{"formula": "NaBeSb", "sg": "P63/mmc", "xc": "r²SCAN", "static relative permittivity": 13}
{"formula": "HfGeO4", "sg": "I41/a", "case": "+2.4% biaxial strain in the (001) plane", "xc": "r²SCAN", "static relative permittivity": 17}